First-principles data

According to DFT (PBE), cubic zirconium nitride has an average DOS within approximately ±0.2 eV of the Fermi level of 0.330 states/eV per atom and a Fermi-surface average of vF of 10.25 10⁵ m/s.
At the DFT (r2SCAN) level, CuAuO2 (R-3m) (at 4 GPa) shows an average DOS within approximately ±0.2 eV of the Fermi level of 0.294 states/eV per atom, a Fermi-surface average of vF of 3.896 10⁵ m/s, a spin polarization near EF of -4.07 % and a largest local spin magnetic moment μ_spin of 0.841 μB.
According to DFT (r2SCAN), TiTaMo4 (Amm2) (+2.4% uniaxial strain along [001], other dimensions held) has an average DOS within approximately ±0.2 eV of the Fermi level of 0.659 states/eV per atom.
At the PW91 level, niobium nitride (NbN) (P63mc) shows an average DOS within approximately ±0.2 eV of the Fermi level of 0.303 states/eV per atom and a Fermi-surface average of vF of 3.229 10⁵ m/s.
In experiments on Ru (cph, P63/mmc) at ambient pressure, the melting point is 2310 °C. According to DFT (PBEsol), hcp ruthenium (P63/mmc) (at 2 GPa) has an average DOS within approximately ±0.2 eV of the Fermi level of 0.759 states/eV per atom, a Fermi-surface average of vF of 7.053 10⁵ m/s and a melting point of 2783 K.
At the DFT (PBE) level, TiTaC2 (R-3m) shows an average DOS within approximately ±0.2 eV of the Fermi level of 0.300 states/eV per atom.
According to DFT (LDA), molybdenum mononitride (MoN) (P63/mmc) (+1.6% biaxial strain in the (0001) plane, other dimensions held) has an average DOS within approximately ±0.2 eV of the Fermi level of 0.418 states/eV per atom.
At the DFT (PBE) level, copper(II) selenide (CuSe) (Fm-3m) shows an average DOS within approximately ±0.2 eV of the Fermi level of 0.534 states/eV per atom and a Fermi-surface average of vF of 8.048 10⁵ m/s.